- magnesium hexafluoroarsenate (space group P-1), hole transport: r2SCAN + SOC (remark: The holes are so heavy that they may hop rather than move in bands, which the calculation assumes) thermopower at 900 K for a doping level of 1e+18 cm⁻³ 948 uV/K, thermopower at 900 K for a doping level of 1e+19 cm⁻³ 750 uV/K, thermopower at 900 K for a doping level of 1e+20 cm⁻³ 552 uV/K, thermopower at 900 K for a doping level of 1e+21 cm⁻³ 354 uV/K
- GaBF4 (space group Pnma), hole transport: HSE06 + SOC (remark: The holes are so heavy that they may hop rather than move in bands, which the calculation assumes) thermopower at 900 K for a doping level of 1e+18 cm⁻³ 878 uV/K, thermopower at 900 K for a doping level of 1e+19 cm⁻³ 680 uV/K, thermopower at 900 K for a doping level of 1e+20 cm⁻³ 482 uV/K, thermopower at 900 K for a doping level of 1e+21 cm⁻³ 284 uV/K